First-principles data

r2SCAN meta-GGA gives cleavage through a sheet of W on Al sites in the (111) plane of Al (space group Fm-3m) (3.63 W per nm² or 1 per 4 primitive cells of the plane, neutral cell, cut between atomic planes 2.30 Å apart, with W in the crystal before cleaving) (remark: estimated from the stress that remains) an expansion normal to the sheet of -0.05 Å.